Computed values

According to r2SCAN + transition-state theory, missing oxygen atom in a low-density amorphous InGaZnO$_4$ network of 5.24 g/cm³ (168-atom sample no. 3) (remark: a learned potential made the glass; not checked against measurements; corrected for the glass's own relaxation) has a log10 of the defect's diffusivity in cm²/s (charge +2, at 100 °C) of -19.5, a log10 of the defect's diffusivity in cm²/s (charge +2, at 200 °C) of -15.4, a log10 of the defect's diffusivity in cm²/s (charge +2, at 300 °C) of -12.8 and a log10 of the defect's diffusivity in cm²/s (charge +2, at 400 °C) of -10.9.